Computed values

RPBE at r2SCAN's lattice run on MgO, B_Mg–Li_Mg complex, Cs geometry, charge q = 0 finished: mean separation of the defect's boron atom from 3 neighbouring oxygen atoms = 1.417 Å, mean separation of the defect's lithium atom from 2 neighbouring oxygen atoms = 1.990 Å